According to r2SCAN, Ti2Bi (I4/mmm) (+3% biaxial strain in the (100) plane) (remark: without LO-TO splitting) has a maximum zone-center phonon frequency (no LO-TO splitting) of 276 cm⁻¹.
According to r2SCAN, SnGeSe4 (C2) (-3% uniaxial strain along [100], other dimensions held) (remark: without LO-TO splitting) has a maximum zone-center phonon frequency (no LO-TO splitting) of 286 cm⁻¹.
According to MACE-MPA-0 (machine-learned potential), tetragonal Al$_5$CoLa (P4/mmm, #123) (at 3 GPa) (remark: without LO-TO splitting) has a maximum zone-center phonon frequency (no LO-TO splitting) of 381 cm⁻¹.
According to PBEsol, tetragonal MgBaSb (I4/mmm, #139) (remark: without LO-TO splitting) has a maximum zone-center phonon frequency (no LO-TO splitting) of 214 cm⁻¹.
At the BEEF-vdW level, CsCl-type AgLa (Pm$\bar{3}$m, #221) (remark: without LO-TO splitting) shows a maximum zone-center phonon frequency (no LO-TO splitting) of 105 cm⁻¹.
According to PBEsol, orthorhombic Cd$_6$STe$_5$ (C222, #21) (remark: without LO-TO splitting) has a maximum zone-center phonon frequency (no LO-TO splitting) of 248 cm⁻¹.
According to r2SCAN, Ga4AlN4P (R3m) (remark: without LO-TO splitting) has a maximum zone-center phonon frequency (no LO-TO splitting) of 674 cm⁻¹.
According to HSE06, rhombohedral ScLuB$_2$O$_6$ (R$\bar{3}$, #148) (uniaxial [0001] strain of +0.5%) (remark: without LO-TO splitting) has a maximum zone-center phonon frequency (no LO-TO splitting) of 1266 cm⁻¹.
According to MACE-MPA-0 (machine-learned potential), orthorhombic AlCuNi$_2$ (Pmmm, #47) (remark: without LO-TO splitting) has a maximum zone-center phonon frequency (no LO-TO splitting) of 294 cm⁻¹.
At the SevenNet-0+D3(BJ) (machine-learned potential) level, LaScNb2O8 (I-4) (remark: without LO-TO splitting) shows a maximum zone-center phonon frequency (no LO-TO splitting) of 771 cm⁻¹.
According to r2SCAN, hexagonal ordered KSe$_{0.5}$S$_{0.5}$ (P6$_3$mc, #186) (biaxially strained by +4.5% in the (0001) plane) (remark: without LO-TO splitting) has a maximum zone-center phonon frequency (no LO-TO splitting) of 360 cm⁻¹.
According to BEEF-vdW, tetragonal tungsten phosphide (I4$_1$md, #109) (remark: without LO-TO splitting) has a maximum zone-center phonon frequency (no LO-TO splitting) of 440 cm⁻¹.
According to PBEsol, La4Ti3O12 (R-3) (+2.25% biaxial strain in the (0001) plane) (remark: without LO-TO splitting) has a maximum zone-center phonon frequency (no LO-TO splitting) of 710 cm⁻¹.
At the PBEsol+U level, hexagonal MgBaOS (P6$_3$mc, #186) (in the unit cell of BaCdOS) (remark: without LO-TO splitting) shows a maximum zone-center phonon frequency (no LO-TO splitting) of 611 cm⁻¹.
According to HSE06, orthorhombic iridium pernitride (Pnnm, #58) (remark: without LO-TO splitting) has a maximum zone-center phonon frequency (no LO-TO splitting) of 1014 cm⁻¹.
According to LDA, trigonal BeSrSbH (P3m1, #156) (uniaxial [0001] strain of +1.5%) (remark: without LO-TO splitting) has a maximum zone-center phonon frequency (no LO-TO splitting) of 1475 cm⁻¹.